Simulation summary

r2SCAN predicts that AsCs2NiSb (Ama2) has a ΔEf of -0.5 eV per atom.

HSE06 gives HfNa2O6Te (P21/c) a calculated electronic band gap of 5.0 eV.

r2SCAN predicts that As2NaRu2 (I4/mmm) (no spin) has a mass density of 6.95 g/cm^3, a crystal binding energy relative to isolated atoms of 4.31 eV per atom and a density of states at the Fermi level of 0.46 per eV per atom.

r2SCAN gives CaMn2NaO4 (C2/m) (remark: the magnetic order is undecided) a magnetic moment of 0.1 μ_B/atom.

r²SCAN+rVV10 gives Ag2BaSiTe4 (I-42m) a magnetic moment of 0.0 μ_B/atom.

HSE06 predicts that CuHfOSb (P4/nmm) has a calculated direct band gap of 0.95 eV, a mass density of 9.81 g/cm^3 and a formation energy with respect to competing phases of 146 meV per atom.

r2SCAN predicts that F6LuRb3 (P21/c) has a magnetic moment of 0.0 μ_B/atom.

r²SCAN+rVV10 gives F5MgPdRb (Imma) a bulk elastic modulus of 51 GPa.